Crystal	Symmetry	System	Theory	Result
LiAlTi2O6	R3	-	MPB, on r²SCAN with the gap of HSE06	minimum wavelength for anomalous GVD in a waveguide 624 nm
Pt7I2Br12	Cmce	-	r²SCAN	net magnetization 0.00 Bohr magnetons per atom
Ta(BO3)(TeO3)	P31c	-	r²SCAN+rVV10	mean atomic volume 12.6 Å3/atom
Li3BaYCd2Sb4	P3m1	-	HSE06	calculated minimum direct energy gap 0.65 eV
Li2VO3	C2/c	-	a learned potential, at 300 K with vibrations, on a structure that the potential relaxed and DFT didn't	MLIP atomic volume at room temperature with phonon contributions 10.11 Å3/atom
TaMo3	P4/mmm	(212)-oriented surface	r²SCAN	E_vac − EF 3.99 eV
Sc3P2S	Immm	-	r²SCAN	enthalpy of formation -1.90 eV per atom
CaPbSe2	P4/mmm	-	r²SCAN's bands fitted to HSE06's (with spin-orbit coupling)	electronic band gap used (HSE06 hybrid functional, spin-orbit effects included) 0.27 eV
MgZrFe4	F-43m	-	r²SCAN	mean atomic volume 14.4 Å3/atom
Sc2TiB4N	R-3m	-	PBEsol	mass per unit volume 4.23 g/cm^3; energy relative to competing phases 29 meV atom⁻¹; electronic DOS g(EF) 0.26 per eV per atom
chalcopyrite MgSnSb2	-	temperature: 300	derived from AMSET without the carriers' screening of phonons (r²SCAN's bands fitted to HSE06's, with spin-orbit coupling), and from the phonons' Boltzmann equation (r²SCAN)	n-type zT_max at 900 K with κ_lat extrapolated from 300 K 0.71
Lu3PtAu2Sn3	Imm2	-	r²SCAN	r2SCAN resistivity of a square wire of width 8 nm at room temperature 55.2 uOhm cm
Sr3UO6	P2_1/c	-	r²SCAN	B0 102 GPa
ordered Hf0.5Ti0.5TaRe2	P4/mmm	-	r²SCAN	mass per unit volume 17.10 g/cm^3; energy relative to competing phases 38 meV atom⁻¹; cohesion energy 7.61 eV per atom; electronic DOS g(EF) 0.49 per eV per atom
CaBi2O4	P-1	-	HSE06	calculated minimum direct energy gap 4.09 eV
KDyTe2	R-3m	-	Boltzmann equation in r²SCAN+rVV10	κph anisotropy ratio (max/min, 300 K, r2SCAN-BTE) 1.84; lattice thermal conductivity along the least conductive direction at room temperature (BTE, r2SCAN) 1.98 W m-1 K-1; r2SCAN+vdW average phonon linewidth-to-frequency ratio at room temperature 1.4 %; κl,avg (300 K, phonon BTE, r2SCAN) 3.10 W m-1 K-1